First-principles data

When a neutral H vacancy in Cs2NaScH6 in Fm-3m (40-atom cell) is calculated with HSE06, the mean outward shift of the defect site's first shell of neighbours is 0.085 Å and the largest shift of a host atom is 0.090 Å.
When a neutral V-on-Mo antisite (next to 4 Ge, 8 Mo and 2 V) in VMo5Ge2 in P-4m2 (32-atom cell) is calculated with r2SCAN, the mean outward shift of the defect site's first shell of neighbours is -0.017 Å and the largest shift of a host atom is 0.037 Å.
When a V_{Sn}^0 center (3-fold site) in PbSn2ZnS4 in Cm (32-atom host supercell) is calculated with HSE06, the mean outward shift of the defect site's first shell of neighbours is 0.320 Å and the largest shift of a host atom is 0.574 Å.
When a V_{Ti}^0 center in TiRhPdCu in Pmmm (32-atom host supercell) is calculated with r2SCAN, the mean outward shift of the defect site's first shell of neighbours is -0.015 Å and the largest shift of a host atom is 0.080 Å.
We ran r2SCAN on a neutral B vacancy (site 1 of 3) in Mo2Ir3B5 in Imm2 (50-atom cell) and found that its mean outward shift of the defect site's first shell of neighbours is -0.023 Å and its largest shift of a host atom is 0.081 Å.
We ran r2SCAN on a neutral Mg-on-Pt antisite in MgZr3Pt2PdAl2 in Cm (27-atom cell) and found that its mean outward shift of the defect site's first shell of neighbours is 0.099 Å and its largest shift of a host atom is 0.257 Å.
When a V_{Sb}^0 center in Pd5Cu2Sb in C2/m (32-atom host supercell) is calculated with r2SCAN, the mean outward shift of the defect site's first shell of neighbours is -0.026 Å and the largest shift of a host atom is 0.047 Å.
We ran r2SCAN on a V_{Pd}^0 center (site 1 of 2) in CrPtPd6 in P4/mmm (32-atom host supercell) and found that its mean outward shift of the defect site's first shell of neighbours is -0.055 Å and its largest shift of a host atom is 0.065 Å.
We ran r2SCAN on a V_{C}^0 center (site 1 of 4) in Hf6TiC7 in R-3m (42-atom host supercell) and found that its mean outward shift of the defect site's first shell of neighbours is 0.139 Å and its largest shift of a host atom is 0.180 Å.
When a V_{Al}^0 center in TaRh2Al in I4/mmm (32-atom host supercell) is calculated with r2SCAN, the mean outward shift of the defect site's first shell of neighbours is -0.038 Å and the largest shift of a host atom is 0.190 Å.
When a V_{Se}^0 center (site 6 of 8) in Ti2NbMoSe8 in Cm (24-atom host supercell) is calculated with r2SCAN+rVV10 (remark: doubtful), the mean outward shift of the defect site's first shell of neighbours is 0.248 Å and the largest shift of a host atom is 0.616 Å.
We ran r2SCAN on a Pd_{Hf}^0 center (next to 6 Hf, 4 Pd and 5 Si) in Hf3PdNiSi3 in Amm2 (48-atom host supercell) and found that its mean outward shift of the defect site's first shell of neighbours is -0.005 Å and its largest shift of a host atom is 0.121 Å.